Task: estimate the RPBE + transition-state theory with r2SCAN vibrations result for interstitial Si in ScSi in Cmcm (remark: the same calculation in r2SCAN missed its lab check on diffusion in compounds).
Answer: base-10 logarithm of the c-axis defect diffusivity in cm²/s at 300 °C -12.8

Task: estimate the RPBE + transition-state theory with r2SCAN vibrations result for an isolated Cu adatom on an (210)-oriented fcc Cu surface (bulk-terminated surface) (remark: the same calculation in r2SCAN missed its lab check; this ideal face wouldn't be stable in equilibrium).
Answer: log10 D_defect (cm²/s) at 300 °C, ∥ [001] -6.8

Task: estimate the PBEsol + transition-state theory with r2SCAN vibrations result for the Al adatom on Al/Mo-terminated A15 Mo3Al(100) (ideal cut, lowest-energy termination) (remark: the same calculation in r2SCAN missed its lab check on pure metals' adatoms; this ideal face wouldn't be stable in equilibrium).
Answer: common logarithm of the diffusion constant of an individual defect in cm² s⁻¹ at 300 °C along the slower of two perpendicular surface axes -13.2

Q: What does r2SCAN + transition-state theory with r2SCAN vibrations give for the Nb adatom on Al/Nb-terminated D022 Al3Nb(112) (bulk-terminated surface) (remark: this method missed its lab check on pure metals' adatoms; its lowest form is Nb on Al's site plus Al adatom; a lower path may exist; uses lower magnetic states in which it wasn't relaxed)?
A: The log10 D_defect (cm²/s) at 300 °C, ∥ [11-1] is -14.6, the base-10 logarithm of the surface mass-transport coefficient δD in cm³ s⁻¹ in the [11-1] direction at 100 °C, stoichiometric material is -58.9, the base-10 logarithm of the surface mass-transport coefficient δD in cm³ s⁻¹ in the [11-1] direction at 300 °C, stoichiometric material is -41.5 and the base-10 logarithm of the surface mass-transport coefficient δD in cm³ s⁻¹ in the [11-1] direction at 400 °C, stoichiometric material is -36.7.

Q: What does RPBE + transition-state theory with r2SCAN vibrations give for the point defect Vac_Al in vanadium trialuminide in I4/mmm, tetragonal (Al3Ti-type structure) (remark: the same calculation in r2SCAN missed its lab check on diffusion in compounds)?
A: The log10 of the defect diffusivity in the basal plane in cm²/s at 300 °C is -7.8.

Task: estimate the PBEsol + transition-state theory with r2SCAN vibrations result for the Si vacancy on Ca/Si-terminated CrB-type CaSi(001) (ideal cut) (remark: the same calculation in r2SCAN missed its lab check on pure metals' adatoms; may not be converged with the cell's size; this ideal face wouldn't be stable in equilibrium).
Answer: log10 of the in-plane defect diffusivity perpendicular to [100] in cm²/s at 300 °C -13.7

Q: What does RPBE + transition-state theory with r2SCAN vibrations give for Zr vacancy in Zr4Al3 in P6/mmm (remark: the same calculation in r2SCAN missed its lab check on diffusion in compounds)?
A: The base-10 logarithm of the c-axis defect diffusivity in cm²/s at 300 °C is -4.9.

Q: What does RPBE + transition-state theory with r2SCAN vibrations give for the point defect V_Cu in CuAl in C2/m, monoclinic (unit cell angle β = 125°) (remark: the same calculation in r2SCAN missed its lab check on diffusion in compounds)?
A: The base-10 logarithm of the a-axis defect diffusivity in cm²/s at 300 °C is -10.6.

Q: What does PBEsol + transition-state theory with r2SCAN vibrations give for Ru_Al–V_Al defect complex in Ru2Al3 in I4/mmm, tetragonal (remark: the same calculation in r2SCAN missed its lab check on diffusion in compounds; its lowest form is Ru vacancy plus 2 × Ru on Al's site; uses lower magnetic states in which it wasn't relaxed)?
A: The log10 of the defect diffusivity in the basal plane in cm²/s at 300 °C is -12.5.

Task: estimate the r2SCAN + transition-state theory with r2SCAN vibrations result for Al vacancy in Al3Ta in I4/mmm (D022 structure) (remark: this method missed its lab check on diffusion in compounds).
Answer: base-10 logarithm of the c-axis defect diffusivity in cm²/s at 300 °C -13.2

Task: estimate the RPBE + transition-state theory with r2SCAN vibrations result for Os-Al divacancy in Os2Al3 in I4/mmm (remark: the same calculation in r2SCAN missed its lab check on diffusion in compounds; a lower path may exist; uses lower magnetic states in which it wasn't relaxed; an unusually small prefactor, for which the harmonic approximation is untested).
Answer: base-10 logarithm of the c-axis defect diffusivity in cm²/s at 300 °C -33.8

Q: What does r2SCAN + transition-state theory with r2SCAN vibrations give for a vacant Si site on the Pd/Si-terminated (11-21) facet of Pd2Si (structure type Fe2P) (outermost atoms shifted to the lowest-energy configuration found without enlarging the as-cut cell) (remark: this method missed its lab check on pure metals' adatoms; the vibrations may not be converged with the k-points; a lower path may exist; may depend on the cell's size; the crystal distorts easily, so it may depend on the cell; may be far off, as the crystal is nearly unstable; an unusually large prefactor, for which the harmonic approximation is untested)?
A: The log10 D_defect (cm²/s) at 300 °C, ∥ [11-2] is -19.0, the base-10 logarithm of the surface mass-transport coefficient δD in cm³ s⁻¹ in the [11-2] direction at 100 °C, stoichiometric material is -48.5, the base-10 logarithm of the surface mass-transport coefficient δD in cm³ s⁻¹ in the [11-2] direction at 300 °C, stoichiometric material is -34.2 and the base-10 logarithm of the surface mass-transport coefficient δD in cm³ s⁻¹ in the [11-2] direction at 400 °C, stoichiometric material is -30.1.

Q: What does PBEsol + transition-state theory with r2SCAN vibrations give for Cu_Al–V_Al defect complex in Cu2Al3 in P-3m1, trigonal (remark: the same calculation in r2SCAN missed its lab check on diffusion in compounds; its lowest form is Cu vacancy plus 2 × Cu on Al's site; a lower path may exist)?
A: The base-10 logarithm of the c-axis defect diffusivity in cm²/s at 300 °C is -13.7.

Task: estimate the RPBE + transition-state theory with r2SCAN vibrations result for the point defect Pd_i in palladium monosilicide in Pnma, orthorhombic (remark: the same calculation in r2SCAN missed its lab check on diffusion in compounds).
Answer: base-10 logarithm of the a-axis defect diffusivity in cm²/s at 300 °C -13.9

Task: estimate the PBEsol + transition-state theory with r2SCAN vibrations result for a vacant Al site on the Al/Rh-terminated (110) facet of RhAl (structure type CsCl) (bulk-terminated surface) (remark: the same calculation in r2SCAN missed its lab check on pure metals' adatoms).
Answer: log10 D_defect (cm²/s) at 300 °C, ∥ [001] -12.7, base-10 logarithm of the surface mass-transport coefficient δD in cm³ s⁻¹ in the [001] direction at 100 °C, stoichiometric material -52.2, base-10 logarithm of the surface mass-transport coefficient δD in cm³ s⁻¹ in the [001] direction at 300 °C, stoichiometric material -37.3 and base-10 logarithm of the surface mass-transport coefficient δD in cm³ s⁻¹ in the [001] direction at 400 °C, stoichiometric material -33.2

Task: estimate the PBEsol + transition-state theory with r2SCAN vibrations result for the point defect V_Ti in titanium monosilicide in Pnma, orthorhombic (remark: the same calculation in r2SCAN missed its lab check on diffusion in compounds).
Answer: base-10 logarithm of the c-axis defect diffusivity in cm²/s at 300 °C -31.7